At the PBE level, orthorhombic Ti₂HfSi₃ (Cmmm) (remark: doubtful: it includes the strain energy of another functional's geometry) shows a formation energy of -0.48 eV per atom.